With transition-state theory on ωB97M-V//PBE0-D3(BJ), we obtain for the gas-phase reaction Ga(vinyl)Cl2 → GaHCl2 + C2H2 (remark: not checked against measurements) a log10 of the high-pressure-limit unimolecular rate constant k∞ in s⁻¹ at 200 °C of -15.0, a log10 of the high-pressure-limit unimolecular rate constant k∞ in s⁻¹ at 300 °C of -10.0 and a log10 of the high-pressure-limit unimolecular rate constant k∞ in s⁻¹ at 400 °C of -6.5.